Compound	System	Theory	Remark	Result
interstitial O atom at the interface between C54-TiSi₂(311) and the Si(111) substrate	1.3×10¹⁴ atoms/cm²	DFT (r2SCAN)	an idealized interface; this method failed its lab check	n-SBH shift relative to the undoped interface -0.06 eV
Ti₄P₃/4H-SiC(0001) stack	-	DFT (r2SCAN)	-	γ_int 2.02 J/m²
MgS/HgₓMg₁₋ₓS (x = 0.5) heterojunction, (001) orientation, at the in-plane lattice constant of GaAs	-	HSE06 + SOC	-	conduction-band edge of the second layer above that of the first layer -1.538 eV; valence-band edge of the first layer above that of the second layer -0.990 eV; calculated E_g(first layer) 4.534 eV; calculated E_g(second layer) 2.006 eV
R3̄m NaInS₂(101̄4) with a C2/m Sr₂Ru₃O₁₀(101̄) overlayer	-	r²SCAN+rVV10 with HSE06 band edges	this method failed a lab check: a barrier's change between two metals on one substrate	Schottky barrier to the conduction band 1.77 eV; Schottky barrier to the valence band 1.03 eV
P63/mmc WS2(0001) on C2/m As2Te3(201)	-	r²SCAN+rVV10 with HSE06 band edges	-	valence-band edge of the film above that of the substrate -0.35 eV; conduction-band edge of the film above that of the substrate 0.49 eV
In on H-terminated diamond(111)	-	DFT (r2SCAN)	-	γ_int -0.66 J/m²
a-HfSiO₄–crystalline Ir₃Al interface, with 4.5 interfacial O atoms per nm²	-	r²SCAN with HSE06 band edges	a learned potential made the glass; doubtful	Schottky barrier to the valence band 3.576 eV
Ni₃B/InAlAs₂(001) stack	-	r²SCAN with HSE06 band edges	this method failed its lab check	Schottky barrier to the conduction band 0.61 eV; Schottky barrier to the valence band 0.75 eV
S_Ge or S_Si at the Si₀.₅Ge₀.₅/Si(111) interface	0.65×10¹⁴ atoms/cm²	DFT (r2SCAN)	the alloy is an ordered stand-in	segregation energy from bulk Si 0.01 eV; energy of segregation to the interface from within Si₀.₅Ge₀.₅ -0.16 eV
amorphous Ta0.8Zr0.2O2.4 on SiGe3	-	DFT (r2SCAN)	a learned potential made the glass; this method failed its lab check	density of the insulating layer 6.543 g/cm3; electronic contribution to the insulator's dielectric constant 3.998
Ccce AuSn4(110) on P-4m2 AlGaAs2(100) [zincblende (110)]	-	r²SCAN+rVV10 with HSE06 band edges	this method failed a lab check: a barrier's change between two metals on one substrate	Schottky barrier to the conduction band 1.07 eV; Schottky barrier to the valence band 0.68 eV
P6₃/mmc BN(0001) grown on Pm3̄m RuAl(111)	-	r²SCAN+rVV10	this method missed its lab check	static relative permittivity of the film normal to the interface 3.24